Calculated properties

Within DFT-r2SCAN, Ag substituting for Cu at the Σ5 (310)[001] symmetric tilt grain boundary in fcc Cu (one Ag atom per 0.20 nm² of boundary, pulled along its normal at 0 K with the lateral lattice held, 40-site bicrystal 3.6 Å across at its narrowest with boundaries 12 Å apart) (remark: not checked against measurements; usually a few % past an instability) is found to have an ideal tensile strength (the highest normal stress) of 16.4 GPa.